First-principles data

formula  space group  system  functional  remark  result
barium copper oxide (Ba2CuO3)  Immm, orthorhombic  v_{Cu}^× defect, Cu-rich  r²SCAN  -  unrelaxed formation energy 3.59 eV; change of net moment 1 μB
YCrO4F  C2/m, monoclinic  (110) facet, outermost layer F, subsurface O, from the bulk band edges  r²SCAN  -  electron affinity 6.5 eV
lithium niobate-type MgTiO3  -  (11-20) facet, outermost layer O, subsurface O and O, from the bulk band edges  HSE  -  ionization potential 8.1 eV
Ba3Lu4O9  R3  O vacancy, site 9b at 0.0 0.54 0.58  r2SCAN with HSE06 band edges  further charges may be stable  zero phonon line (hole capture at charge +1) 3.13 eV; relaxation energy (hole capture at charge +1) 1.02 eV; mean phonon energy (hole capture at charge +1) 38 meV; lower bound on the Huang Rhys factor (hole capture at charge +1) 27.0; classical barrier to nonradiative capture (hole capture at charge +1) 1.10 eV; emission peak if radiative (hole capture at charge +1) 2.11 eV
B1 TaC  -  dilute Rh dopant  r²SCAN  it replaces Ta  heat of solution at saturation 2.98 eV; change of volume -0.8 Å³ per solute atom
Ti0.476Hf1.524Cu  I4/mmm, tetragonal  randomly mixed alloy  r²SCAN  -  volume 18 Å³ per atom
BaPdTeO6  P312, trigonal  -  r2SCAN with HSE06 band edges  only lower bounds  p type limit above valence band 1.38 eV; n type limit below conduction band -0.44 eV
ZrCuGeAs  P4/nmm, tetragonal  (112) facet, outermost layer As, subsurface Zr  r²SCAN  -  tensile surface stress averaged over directions 2.2 N/m